Simulation summary

PBEsol ΔSCF on HSE06 geometries predicts that a Si atom (bonded to 2 Si at 2.31 to 2.38 Å and 2 Ge at 2.37 to 2.41 Å; 1.8 Å into the Si0.5Ge0.5 from the Si0.5Ge0.5/SiO2 interface at the channel's lower face) in a stack of HfO₂/SiO₂ bilayer on (001)-oriented Si₀.₅Ge₀.₅ epitaxially strained to the Si lattice (remark: atoms' shifts narrowly missed their lab check; one small model of the interface; the alloy is an ordered stand-in; the frozen core made Si's shifts 12% too large in test molecules) has a core-level Si 2p binding-energy shift (relative to the mean line inside the Si0.5Ge0.5) of -0.22 eV, an initial-state part of the Si 2p shift (relative to the mean line inside the Si0.5Ge0.5) of -0.34 eV and a final-state (screening) part of the Si 2p shift (relative to the mean line inside the Si0.5Ge0.5) of 0.12 eV.

scalar-relativistic r2SCAN gives an isolated system of one neutral silicon atom and one neutral cadmium atom (lowest electronic state found) a highest occupied orbital energy (0.5 Å apart) of -6.33 eV, a highest occupied orbital energy (0.6 Å apart) of -6.41 eV, a highest occupied orbital energy (0.7 Å apart) of -6.91 eV, a highest occupied orbital energy (0.8 Å apart) of -6.26 eV, a highest occupied orbital energy (0.9 Å apart) of -5.44 eV and a highest occupied orbital energy (1 Å apart) of -5.27 eV.

TASK predicts that a Si vacancy near the interface of Si4O5N2 on Si(001) (8.9 Å into the Si from interface 2, at a site bonded to 4 Si) (remark: one site in one model; a nearby site is lower; a lower state of another sort isn't counted; a broken-symmetry spin state; the same calculation in HSE06 missed its lab check) has a transition level above valence band of Si (0/-1) of 0.53 eV.

r2SCAN+rVV10 predicts that the removal of one surface atom as H2O(g) on restructured a-SiO₂ with F after adsorption of 4.1 HF molecules per nm² (1.45 nm² cell) (remark: not checked against measurements; a rebuilt layer, which a real surface needn't reach; an upper bound; one patch of a glass that a learned potential made) has a removal energy (at the easiest site found, with any ligands taken from the surface) of 0.72 eV.

harmonic transition-state theory on r2SCAN+rVV10//rev-vdW-DF2 predicts that the reaction Ti(CH3CH(CH3)O)* → Ti(CH3C(CH3)O)* + H* on Al-terminated Al3Ti(110) (remark: the same calculation in rev-vdW-DF2 missed its lab check on barriers; may include the slab's own magnetism; the barrier may be too low, as DFT didn't follow the whole path) has a log10 of the backward rate constant in s⁻¹ (300 °C, per site at unit coverages) of 9.5.

scalar-relativistic r2SCAN gives an isolated system of one neutral sulfur atom and one neutral rubidium atom (lowest electronic state found, head-on collision, by centre-of-mass energy) (remark: not checked against measurements) a distance of closest approach (at 1 eV) of 1.965 Å, a distance of closest approach (at 3 eV) of 1.845 Å, a distance of closest approach (at 10 eV) of 1.611 Å, a distance of closest approach (at 30 eV) of 1.338 Å, a distance of closest approach (at 100 eV) of 1.049 Å and a distance of closest approach (at 300 eV) of 0.774 Å.

ωB97M-V/SMD//B3LYP-D4 with no outer waters predicts that aqueous [Cr(NH3)4(H2O)2]³⁺ (octahedral, quartet) has a HOMO energy of -11.997 eV, a LUMO energy (may be a diffuse state) of 0.109 eV, a continuum solvation energy of -1866.5 kJ/mol and a dipole moment (about the center of mass) of 0.05 D.

HSE06 (partly with r2SCAN force constants) + T-matrix and Boltzmann transport gives interstitial Na in BN (F-43m) (charge +1, no free-carrier scattering, 1e20 defects/cm³) (remark: the same calculation in r2SCAN missed its lab check on dopants that give free carriers; the defect's scattering is probably a little low) a reduction of the lattice thermal conductivity at 300 K of 62 % and an added thermal resistivity at 300 K of 1.8 m K/kW.

TASK on r2SCAN geometries gives rhombohedral InGaZnO₄ (R3m) with Hf substituting for 11.1% of the Ga (1.4×10²¹ dopants per cm³) (crystal with Ga and Zn in separate layers, periodic array of neutral dopants, at the undoped r2SCAN lattice, no spin-orbit coupling) (remark: not checked against measurements) a shift of the valence band edge on doping (aligned at the host's cores) of -0.069 eV, a spectral weight kept by the valence band edge of 96 %, a share of the valence band edge on Hf of 0.2 %, a shift of the conduction band edge on doping (aligned at the host's cores) of -0.003 eV, a spectral weight kept by the conduction band edge of 98 % and a share of the conduction band edge on Hf of 1.2 %.

LAK gives B2 TiRe (r2SCAN structure) a ballistic conductance per area (across the (001) plane) of 1.24 ×10¹⁵ S/m², a ballistic conductance per area (across the (110) plane) of 1.20 ×10¹⁵ S/m² and a ballistic conductance per area (across the (111) plane) of 1.20 ×10¹⁵ S/m².

LAK on r2SCAN geometries gives an In atom (bonded to 4 O; 3.61 Å from the defect) at interstitial H (charge -1; as H on metal; nearest metals Ga at 1.7 Å, Zn at 1.7 Å, Zn at 3.4 Å, In at 3.6 Å and Zn at 3.6 Å) in amorphous InGaZnO4 of low density (4.75 g/cm³) (remark: such values missed their lab check, which had only other elements; a learned potential made the glass; usually not the lowest form at this charge) a quadrupole coupling C_Q of ¹¹⁵In of 367 MHz.

r2SCAN predicts that erbium-doped ZrO₂ in the polar Pca2_1 phase, Er on 6.25% of cation sites with compensating V_O on 1.56% of O sites ((001) film at +2% biaxial strain, one quasi-random Zr30Er2O63 cell, single domain, axis 1 the long one and 3 along the polarization as counted from fluorite) (remark: not checked against measurements) has a piezoelectric constant e33 of -1.95 C/m², a piezoelectric constant e31 of -3.08 C/m², a piezoelectric constant e32 of -2.11 C/m², a piezoelectric constant e15 of -0.56 C/m² and a piezoelectric constant e24 of 0.50 C/m².